## bare cubic TaN(100), distorted, surface Ta atom (bonded to 5 N, and to In of the adsorbate; 0.7 Å below the adsorbate-free surface's top heavy atom) beside reacted InCl3 (split into Cl2In (on Ta) and Cl (on Ta)), coverage 0.65 per nm²
RPBE ΔSCF on r2SCAN+rVV10 geometries results
remark: its lab check passed, but had no case like this; the thin slab distorts; the surface is metastable, as it has a lower form; the slab is probably too thin, so it may be 0.4 eV off; other products may be lower
EB(Ta 4f7/2) − EB(substrate Ta 4f7/2): -0.24 eV

## amorphous HfO2 with a surface OH density of 6.7 nm⁻², Ta atom (bonded to 5 N, and to O of the surface) of intact adsorbed Ta(NMe2)5, θ = 0.84 nm⁻²
HSE06 ΔSCF on r2SCAN+rVV10 geometries results
remark: not checked against measurements; one small patch, and a learned potential made the glass; a bond of the surface opens; less sure for a transition metal in a compound
Ta 4f7/2 core-level binding-energy shift relative to Ta with 5 N neighbours in gaseous PDMAT: 0.09 eV

## bare (101) surface of anatase TiO2, Ta atom (in C8H24N4Ta; bonded to 4 N, and to 3 O of the surface) of the adsorbed product of the step Ta(NMe2)5 → Ta(NMe2)4* + NMe2*, θ = 0.86 nm⁻²
PBEsol ΔSCF on r2SCAN+rVV10 geometries results
remark: not checked against measurements; the product may have lower forms; less sure for a transition metal in a compound
Ta 4f7/2 core-level binding-energy shift relative to Ta with 5 N neighbours in gaseous PDMAT: 2.11 eV